1. SrF2, (111)-cut slab, ~10 Å thick: DFT-PBE cell length a 4.145 Å, mean nearest-neighbour (NN) spacing 2.522 Å, height difference Δz between the highest and lowest atoms 8.407 Å
2. NbMoReS6 (space group Cm, monoclinic): r²SCAN+D3(BJ) cell length a 12.47 Å, b-axis length 3.191 Å, lattice parameter c 9.592 Å, density 5.781 g/cc, mean nearest-neighbour (NN) spacing 2.398 Å, β (conventional cell) 121.3 deg
3. akimotoite (MgSiO3): DFT-PBE cell length a 4.784 Å, lattice parameter c 13.73 Å, density 3.675 g/cc, mean nearest-neighbour (NN) spacing 1.830 Å, min. internuclear distance 1.785 Å [experiment: a = 4.744, c = 13.566 Å (akimotoite, 298 K), density = 3.8 g/cm³ (ilmenite, 298 K)]
4. cubic Laves phase ZrV2, substitutional titanium on the zirconium site (Ti_Zr), on 1 of 8 sublattice sites: DFT-r2SCAN cell length a 7.310 Å, ⟨d_NN⟩ (dopant site, 16-fold coordination) 3.005 Å, relative change in mean atomic volume -1.052 %